Computed values

## monoclinic PtSn2(010) surface [P2_1/c, No. 14], thickness t = 13.1 Å
DFT-PBEsol results
work function Φ: 4.26 eV

## MnCoPt6 [P4/mmm], neutral Pt vacancy (next to 4 Mn and 8 Pt), 32-atom cell
DFT-PBEsol results
remark: not the ground state; doubtful
net spin magnetic moment per cell: 28.25 μ_B

## trigonal ordered AlP0.25As0.25Sb0.5(11-20) surface [P3m1, No. 156], thickness t = 4.1 Å
HISS results
electron affinity (EA): 3.54 eV

## BaMg2 [P63/mmc], (10-10) surface, 17.0 Å film
DFT (LDA) results
remark: doubtful: it includes the strain energy of another functional's geometry
γ_surf: 0.72 J/m2